Calculated properties

| formula | space group | functional | K0 [GPa] |
|---|---|---|---|
| YGa4ScN6 | No. 12 | PET-MAD-S 1.6 (machine-learned potential) | 214 |
| spinel cadmium aluminate | No. 227 | HSE06 | 196 |
| La6As2S | C2/m | r2SCAN | 47 |
| ordered Fe3Al0.75Ga0.25 | No. 44 | PET-OMat-S (machine-learned potential) | 120 |
| RhCo3 | No. 194 | MACE-MPA-0 (machine-learned potential) | 201 |
| Ti4SnC2P | No. 187 | PET-OMat-S (machine-learned potential) | 152 |
| Sr2PtZn | No. 38 | PET-MAD-S 1.6 (machine-learned potential) | 42 |
| Al3GaGe4Se4 | Pm | rVV10 | 36 |
| Cu2HgSiS3Se | Cm | PET-OMat-S (machine-learned potential) | 68 |
| ordered Zr0.8Ti0.2N | No. 87 | MACE-MPA-0 (machine-learned potential) | 253 |
| RbCuF3 | I4/mcm | SevenNet-l3i5 (machine-learned potential) | 30 |
| Ba2Bi2O2Te3 | No. 12 | PBEsol | 35 |
| Ag2SnSe3 | Imm2 | PET-OMat-S (machine-learned potential) | 43 |
| IrNiCuAg4 | Cm | MACE-MPA-0 (machine-learned potential) | 122 |
| Ag8Cu | No. 148 | PET-MAD-S 1.6 (machine-learned potential) | 90 |
| WRhPt3Ni | No. 63 | PET-OMat-S (machine-learned potential) | 244 |